First-principles data

monoclinic HfO₂, Mg substituting for Hf adjacent to an O vacancy defect (MgHf–VO), O site surrounded by 3 Hf atoms averaging 2.08 Å away, m_tot(q = +2) = 0 μB, m_tot(q = +1) = 1 μB; r²SCAN (remark: one charge is never the lowest (negative U); one vibration describes it poorly; such values missed their lab check); effective phonon energy at charge +2, +2/+1 configuration coordinate: 67 meV; Huang–Rhys factor S for relaxation in charge state +1 from the geometry of charge state +2: 130; effective phonon energy at charge +1, +2/+1 configuration coordinate: 28 meV
SiO₂ on (11̄00)-oriented SiC (4H polytype), Si atom (bonded to 2 O at 1.66 to 1.73 Å and 1 C at 1.99 Å; 2.7 Å from the defect's centre; 1.4 Å into the amorphous SiO2 from the interface) at interstitial C (charge -1; spin moment 1 μB; 0.9 Å into the 4H-SiC from the interface) in a stack; PBEsol ΔSCF on HSE06 geometries (remark: atoms' shifts narrowly missed their lab check; one small model of the interface; includes a wider rearrangement of the stack; atoms move off their sites; the frozen core made Si's shifts 12% too large in test molecules; includes this model's interface dipole); Si 2p core-level shift in the initial-state approximation, relative to the average for atoms inside the 4H-SiC in the absence of the defect: -1.28 eV; core-hole relaxation contribution to the Si 2p chemical shift vs. the defect-free 4H-SiC interior average: 0.11 eV
gaseous CH2FCl, name: chlorofluoromethane; binary-encounter-Bethe (BEB) theory on G0W0 levels//ωB97X-D3(BJ) (remark: not checked against measurements); total EI cross section (100 eV): 6.84 Å²; total EI cross section (200 eV): 5.66 Å²; total EI cross section (500 eV): 3.44 Å²; total EI cross section (1000 eV): 2.11 Å²
amorphous InGaO_x (In/Ga = 1/2), Ga atom (bonded to 4 O; 3.70 Å from the defect) at an O vacancy holding one H (charge +1; as H on metal; the missing O was bonded to 3 Ga; nearest metals Ga at 1.7 Å, Ga at 1.9 Å, Ga at 2.2 Å, In at 3.2 Å and Ga at 3.7 Å); r²SCAN (remark: not checked against measurements; a learned potential made the glass; includes a lasting rearrangement of the glass; without the cell's charged background, about 0.2 eV higher per unit of positive charge; with the core hole its sign may differ); initial-state gallium 1s core-electron binding energy minus its mean value in the film without defects: 0.47 eV; initial-state Ga 1s core-level shift (CLS) from the same atom's binding energy in the pristine structure: 0.08 eV
copper–ligand dissociation step Cu(CH₃C(O)CHC(CH₂)O)* → Cu* + CH₃C(O)CHC(CH₂)O* on the Al/Cu-terminated θ-CuAl₂(101) slab; RPBE//rev-vdW-DF2 (remark: no saddle, as the path falls straight to the products); energy of the highest point on the proposed path relative to the adsorbed reactant: 0.13 eV
antipolar Pbca phase of HfO₂ with Sc and V substituted on 3.12% and 3.12% of the cation sites, respectively, zero external stress, random alloy modelled by one Hf₃₀ScVO₆₄ SQS; HSE06 on r²SCAN+rVV10 geometries (remark: not checked against measurements); calculated band gap (counting any defect levels): 3.08 eV
one O2 molecule on free-standing monolayer 1H-MoS2 with a vacancy of one Mo and three of its S neighbours (cut from the upper face), weakly bound on the upper side, at its physisorption minimum; RPBE-D3(0) on r²SCAN+rVV10 geometries (remark: the defect has reconstructed, with an atom moved to another site; the molecule can also react with the sheet); total magnetic moment: 2 μB
S substitution for Si at the (114)[11̄0] symmetric tilt GB in C11b-type WSi₂, solute on the Si site 1.7 Å away from the interface plane, boundary area of 0.82 nm² per solute atom; r²SCAN (remark: not checked against measurements); energy of the segregated solute minus that of the solute on a substitutional site in bulk WSi₂: -1.28 eV
freestanding (001)-oriented HfO₂ thin film 6 cation layers thick, cut from the ferroelectric orthorhombic Pca2_1 phase, polar direction c, 1×2 lateral cell, positive face capped with 2 OH⁻ and negative face with 2 H⁺, 2 Dy atoms on the Hf sublattice and 1 vacant O site per 52 Å² cell, dopants confined to the outermost cation layer of the negative-polarity face; r²SCAN+rVV10 (remark: not checked against measurements); dopant-induced mean bond-vector change of cation layer 1 (layers counted from the polarization's positive face): 0.00 Å; dopant-induced mean bond-vector change of cation layer 2 (layers counted from the polarization's positive face): 0.01 Å; dopant-induced mean bond-vector change of cation layer 3 (layers counted from the polarization's positive face): 0.02 Å; dopant-induced mean bond-vector change of cation layer 4 (layers counted from the polarization's positive face): 0.06 Å; dopant-induced mean bond-vector change of cation layer 5 (layers counted from the polarization's positive face): 0.25 Å; dopant-induced mean bond-vector change of cation layer 6 (layers counted from the polarization's positive face): 0.52 Å
coherent Si₀.₅Ge₀.₅/Si(001) heterostructure with Si₀.₅Ge₀.₅ strained to the substrate, Ge atom (bonded to 3 Si at 2.40 to 2.47 Å; 2.1 Å from the defect's centre; 2.0 Å into the Si0.5Ge0.5 from the interface) at a Si vacancy (charge -1; spin moment 1 μB; 0.7 Å into the Si0.5Ge0.5 from the interface) in a stack; r²SCAN ΔSCF on HSE06 geometries (remark: atoms' shifts narrowly missed their lab check; one small model of the interface; the mean of any spin-split line; includes a move of the unpaired electrons, which photoemission may not show); Ge 2p CLS vs. the mean BE in the defect-free Si₀.₅Ge₀.₅ interior: -0.84 eV
RuAl(110) bearing 4.0 Cl per nm² on the terrace, etch step *RuCl2 + *Cl → RuCl3(g) (the Ru is an adatom, and takes Cl from the terrace), surface area of 1.00 nm² per cell; transition-state theory on r²SCAN+rVV10 (remark: not checked against measurements; its electronic state is in doubt; r2SCAN+rVV10's magnetism here may be an artefact; the products lie above the transition state); log10 of the rate coefficient for barrier crossing in s⁻¹ at 25 °C: -3.4; log10 of the rate coefficient for barrier crossing in s⁻¹ at 250 °C: 3.5; log10 of the rate coefficient for barrier crossing in s⁻¹ at 600 °C: 7.2
monoclinic ZrO₂, S substituting for O (SO), charge +3, spin 1/2, on the O site with 3 Zr at a mean 2.09 Å, about C1 symmetry, nucleus: Zr with 6 O at 2.03 to 2.30 Å and 1 S at 2.98 Å, 2.98 Å from the atom with the most spin; r²SCAN on HSE06 geometries (remark: this charge is never the stable one); ⁹¹Zr quadrupole coupling constant C_Q: -61.7 MHz; Voronoi spin population of the atom: 0.025 electrons
amorphous indium gallium zinc oxide with an atomic ratio of In:Ga:Zn = 1:1:2, O atom (bonded to 2 In and 1 Zn; 3.62 Å from the defect) at an O vacancy (charge +2; the missing O was bonded to 2 In and 2 Zn; nearest metals Zn at 2.3 Å, In at 2.3 Å, In at 2.3 Å, Zn at 2.8 Å and Zn at 3.2 Å); HSE06 on r²SCAN geometries (remark: such values missed their lab check; a learned potential made the glass); ¹⁷O NMR quadrupolar coupling parameter C_Q: 4.26 MHz
amorphous In-Ga oxide (In:Ga = 1:5), O atom (bonded to 2 In and 2 Ga; 2.95 Å from the defect) at interstitial H (charge +1; as a hydroxyl; nearest metals Ga at 2.4 Å, Ga at 2.6 Å, Ga at 2.7 Å, In at 2.8 Å and In at 2.9 Å); LAK on r²SCAN geometries (remark: such values missed their lab check; a learned potential made the glass; the sign means little, as η is near 1); ¹⁷O NMR quadrupolar coupling parameter C_Q: -1.93 MHz
amorphous GaZnO_x (Ga/Zn = 1/1), O atom (bonded to 1 Ga and 2 Zn; 2.91 Å from the defect) at an O vacancy holding one H (charge +1; as H on metal; the missing O was bonded to 1 Ga and 3 Zn; nearest metals Ga at 1.9 Å, Zn at 2.1 Å, Zn at 2.7 Å, Ga at 2.8 Å and Zn at 3.1 Å); LAK on r²SCAN geometries (remark: such values missed their lab check; a learned potential made the glass); ¹⁷O NMR quadrupolar coupling parameter C_Q: 3.73 MHz
Mg/Nb co-substituted Pca2₁ Hf₀.₅Zr₀.₅O₂ (Mg on 6.25% of cation sites, Nb on 12.5% of cation sites), zero pressure, single Hf₁₃Zr₁₃Nb₄Mg₂O₆₄ SQS realization, uniform (no nucleation or domain walls) switching through the tetragonal phase; r²SCAN+rVV10 (remark: the tetragonal structure is distorted); volume per cation at the transition state: 33.37 Å³; calculated band gap (at the transition state): 3.40 eV